DFT results

quartz (silicon(IV) oxide) [P3<sub>2</sub>21], interstitial Pt (Pt<sub>i</sub>), charge +1, spin 1/2, about C2 symmetry, nucleus: Pt with 2 O at 2.05 Å, part of the defect and with the most spin | DD-PBE0 on HSE06 geometries (remark: transition-metal guests' couplings missed their lab check; much of the isotropic part may be the PAW potential's error; the orbital term is left out, and may be large) | isotropic hyperfine interaction a<sub>iso</sub> with platinum-195: 6876 MHz
diamond cubic elemental silicon, Pt–As defect pair (Pt<sub>Si</sub>–As<sub>Si</sub>), charge 0, spin 1/2, about Cs symmetry, nucleus: Pt with 3 Si at 2.31 to 2.33 Å and 1 As at 2.43 Å, part of the defect and with the most spin | DD-PBE0 on HSE06 geometries (remark: transition-metal guests' couplings missed their lab check; much of the isotropic part may be the PAW potential's error; the orbital term is left out, and may be large) | isotropic hyperfine interaction a<sub>iso</sub> with platinum-195: -233 MHz
β-trisilicon tetranitride, Pt atom occupying a Si lattice site (Pt<sub>Si</sub>), charge -3, spin 1/2, about C1 symmetry, nucleus: Pt with 4 N at 2.00 to 2.28 Å and 1 Si at 2.30 Å, part of the defect and with the most spin | r2SCAN on HSE06 geometries (remark: transition-metal guests' couplings missed their lab check; much of the isotropic part may be the PAW potential's error; the orbital term is left out, and may be large; in a test radical the isotropic part was over 25% off the all-electron value) | isotropic hyperfine interaction a<sub>iso</sub> with platinum-195: 2483 MHz
wurtzite gallium mononitride [P6<sub>3</sub>mc], Pt atom occupying a Ga lattice site (Pt<sub>Ga</sub>), charge 0, spin 3/2, about C3v symmetry, nucleus: Pt with 4 N at 2.09 to 2.10 Å, part of the defect and with the most spin | DD-PBE0 on HSE06 geometries (remark: transition-metal guests' couplings missed their lab check; much of the isotropic part may be the PAW potential's error; the orbital term is left out, and may be large) | isotropic hyperfine interaction a<sub>iso</sub> with platinum-195: -929 MHz